First-principles data

According to ωB97M-V//PBE0-D3(BJ), the gas-phase reaction TaF5(NH2Me) → TaF5 + MeNH2 (remark: not checked against measurements) has a DH_298 (bond dissociation enthalpy) of 143.1 kJ mol⁻¹, a reaction free energy at 298 K and 1 bar of 97 kJ mol⁻¹, a reaction free energy at 500 K and 1 bar of 66 kJ mol⁻¹ and a reaction free energy at 700 K and 1 bar of 35 kJ mol⁻¹.
According to r2SCAN-D4//PBE0-D3(BJ), the gas-phase reaction InH2Et → InH2 + Et (remark: not checked against measurements) has a DH_298 (bond dissociation enthalpy) of 218.3 kJ mol⁻¹.
At the ωB97M(2)//PBE0-D3(BJ) level, the gas-phase reaction Mo(CO)3 → Mo(CO)2 + CO (remark: this method missed its lab check) shows a DH_298 (bond dissociation enthalpy) of 254.8 kJ mol⁻¹.
According to ωB97M(2)//PBE0-D3(BJ), the gas-phase reaction Ti(SiMe3)4 → Ti(SiMe3)3 + SiMe3 (remark: not checked against measurements) has a DH_298 (bond dissociation enthalpy) of 219.5 kJ mol⁻¹.
According to PBE0-D3(BJ), the gas-phase reaction BiH2(hmds) → BiH2 + hmds (hmds: bis(trimethylsilyl)amido) (remark: not checked against measurements) has a DH_298 (bond dissociation enthalpy) of 232.6 kJ mol⁻¹ and a reaction entropy at 298 K and 1 bar of 195 J/(mol K).
According to ωB97M(2)//PBE0-D3(BJ), the gas-phase reaction YCl2(SMe) → YCl2 + SMe (remark: not checked against measurements) has a DH_298 (bond dissociation enthalpy) of 355.5 kJ mol⁻¹.
At the ωB97M-V//PBE0-D3(BJ) level, the gas-phase reaction Bi(SH)3 → Bi(SH)2 + SH (remark: not checked against measurements) shows a DH_298 (bond dissociation enthalpy) of 220.5 kJ mol⁻¹, a reaction free energy at 298 K and 1 bar of 177 kJ mol⁻¹, a reaction free energy at 500 K and 1 bar of 147 kJ mol⁻¹ and a reaction free energy at 700 K and 1 bar of 118 kJ mol⁻¹.
According to ωB97M-V//PBE0-D3(BJ), the gas-phase reaction VCl2 → VCl + Cl has a DH_298 (bond dissociation enthalpy) of 459.0 kJ mol⁻¹, a reaction free energy at 298 K and 1 bar of 421 kJ mol⁻¹, a reaction free energy at 500 K and 1 bar of 393 kJ mol⁻¹ and a reaction free energy at 700 K and 1 bar of 365 kJ mol⁻¹.
According to r2SCAN-D4//PBE0-D3(BJ), the gas-phase reaction GaMe2(NMe2) → GaMe2 + NMe2 (remark: not checked against measurements) has a DH_298 (bond dissociation enthalpy) of 311.5 kJ mol⁻¹.
At the ωB97M-V//PBE0-D3(BJ) level, the gas-phase reaction AlCl2(OPh) → AlCl2 + OPh (remark: not checked against measurements) shows a DH_298 (bond dissociation enthalpy) of 404.4 kJ mol⁻¹, a reaction free energy at 298 K and 1 bar of 354 kJ mol⁻¹, a reaction free energy at 500 K and 1 bar of 318 kJ mol⁻¹ and a reaction free energy at 700 K and 1 bar of 281 kJ mol⁻¹.
According to r2SCAN-D4//PBE0-D3(BJ), the gas-phase reaction GeF4(py) → GeF4 + pyridine (py: pyridine) (remark: not checked against measurements) has a DH_298 (bond dissociation enthalpy) of 82.2 kJ mol⁻¹.
According to ωB97M(2)//PBE0-D3(BJ), the gas-phase reaction Ba(iPrCp)2 → Ba(iPrCp) + iPrCp (remark: not checked against measurements) has a DH_298 (bond dissociation enthalpy) of 374.2 kJ mol⁻¹.
According to r2SCAN-D4//PBE0-D3(BJ), the gas-phase reaction Al(CH2tBu)Cl2 → AlCl2 + CH2tBu (remark: not checked against measurements) has a DH_298 (bond dissociation enthalpy) of 306.9 kJ mol⁻¹.
At the PBE0-D3(BJ) level, the gas-phase reaction PtBr → Pt + Br (remark: not checked against measurements; spin-orbit coupling is treated only roughly; a ground state's spin is unsure) shows a DH_298 (bond dissociation enthalpy) of 259.6 kJ mol⁻¹ and a reaction entropy at 298 K and 1 bar of 98 J/(mol K).
According to ωB97M-V//PBE0-D3(BJ), the gas-phase reaction Ta(OH)3 → Ta(OH)2 + OH (remark: not checked against measurements; spin-contaminated; a ground state's spin is unsure) has a DH_298 (bond dissociation enthalpy) of 509.1 kJ mol⁻¹, a reaction free energy at 298 K and 1 bar of 469 kJ mol⁻¹, a reaction free energy at 500 K and 1 bar of 442 kJ mol⁻¹ and a reaction free energy at 700 K and 1 bar of 416 kJ mol⁻¹.
According to ωB97M(2)//PBE0-D3(BJ), the gas-phase reaction SbCl3(C2H4) → SbCl3 + C2H4 (remark: not checked against measurements; a ligand is only loosely held) has a DH_298 (bond dissociation enthalpy) of 13.3 kJ mol⁻¹.
At the ωB97M-V//PBE0-D3(BJ) level, the gas-phase reaction ZnCl(OiPr) → Zn(OiPr) + Cl shows a DH_298 (bond dissociation enthalpy) of 440.5 kJ mol⁻¹, a reaction free energy at 298 K and 1 bar of 401 kJ mol⁻¹, a reaction free energy at 500 K and 1 bar of 373 kJ mol⁻¹ and a reaction free energy at 700 K and 1 bar of 345 kJ mol⁻¹.
At the ωB97M-V//PBE0-D3(BJ) level, the gas-phase reaction Co(CO)2(NO)(NCMe) → Co(CO)2(NO) + MeCN (NCMe: acetonitrile) (remark: this method missed its lab check; spin-contaminated) shows a DH_298 (bond dissociation enthalpy) of 82.9 kJ mol⁻¹, a reaction free energy at 298 K and 1 bar of 39 kJ mol⁻¹, a reaction free energy at 500 K and 1 bar of 7 kJ mol⁻¹ and a reaction free energy at 700 K and 1 bar of -24 kJ mol⁻¹.
At the CCSD(T)//PBE0-D3(BJ) level, the gas-phase reaction In(CF3)3 → In(CF3)2 + CF3 (remark: not checked against measurements) shows a DH_298 (bond dissociation enthalpy) of 239.4 kJ mol⁻¹.
According to CCSD(T)//PBE0-D3(BJ), the gas-phase reaction GeHMe3 → GeHMe2 + Me has a DH_298 (bond dissociation enthalpy) of 336.3 kJ mol⁻¹.
According to CCSD(T)//PBE0-D3(BJ), the gas-phase reaction Ag(hfac)(PF3) → Ag(hfac) + PF3 (hfac: hexafluoroacetylacetonato) (remark: not checked against measurements) has a DH_298 (bond dissociation enthalpy) of 101.9 kJ mol⁻¹.
At the ωB97M-V//PBE0-D3(BJ) level, the gas-phase reaction TiCl3 → TiCl2 + Cl shows a DH_298 (bond dissociation enthalpy) of 426.6 kJ mol⁻¹, a reaction free energy at 298 K and 1 bar of 387 kJ mol⁻¹, a reaction free energy at 500 K and 1 bar of 359 kJ mol⁻¹ and a reaction free energy at 700 K and 1 bar of 332 kJ mol⁻¹.
At the PBE0-D3(BJ) level, the gas-phase reaction Hf(NMe2)3(OEt) → Hf(NMe2)3 + OEt (remark: not checked against measurements) shows a DH_298 (bond dissociation enthalpy) of 480.7 kJ mol⁻¹ and a reaction entropy at 298 K and 1 bar of 170 J/(mol K).
According to ωB97M-V//PBE0-D3(BJ), the gas-phase reaction SnI4 → SnI3 + I has a DH_298 (bond dissociation enthalpy) of 210.1 kJ mol⁻¹, a reaction free energy at 298 K and 1 bar of 164 kJ mol⁻¹, a reaction free energy at 500 K and 1 bar of 132 kJ mol⁻¹ and a reaction free energy at 700 K and 1 bar of 99 kJ mol⁻¹.